Computed values

monoclinic La2RuAlO6 (C2/m) | PBE | mean distance from the Ru site to its 6 nearest neighbours: 2.061 Å
monoclinic RuTaTe4 (P2/m) | rev-vdW-DF2 | mean distance from the Ru site to its 6 nearest neighbours: 2.696 Å